Computed values

crystal; space group; theory; modulus of rigidity [GPa]; elastic modulus (E) [GPa]; Poisson ratio (ν); crystal density [g cm⁻³]; bulk modulus −V(∂P/∂V) [GPa]; universal anisotropy index (5G_V/G_R + K_V/K_R − 6)
Y6CuAg5; Immm, no. 71; r²SCAN; 30.3; 79.7; 0.32; 6.74; 72.5; 0.10